Simulation summary

When orthorhombic LaAuOTe in #67 is calculated with r2SCAN shifted to the HSE06 gap, the calculated offset of the absorption onset above the band gap is 1.02 eV, the direct absorption onset at α = 10 μm⁻¹ is 2.68 eV, the α_direct at λ = 589 nm is 0.58 per μm and the ideal solar cell efficiency for a 0.5 μm thick absorber with direct absorption only is 10.4 %.

We ran DFT (r2SCAN) on rhombohedral Eu6SbO12 in #148 and found that its Eu-projected spin moment magnitude from a calculation with spin-orbit coupling is 5.85 μB and its net μ_spin (SOC) is 34.86 μB per formula unit.

When tetragonal Ra2IBrF2 in #99 is calculated with r2SCAN+rVV10, the average Bader volume of Ra is 28.8 Å³, the average Bader volume of I is 47.0 Å³, the average Bader volume of Br is 39.5 Å³ and the average Bader volume of F is 14.9 Å³.

We ran r2SCAN+U on hexagonal Sr5Mn3O12F in #176 and found that its cell volume per atom is 15.1 Å³/atom.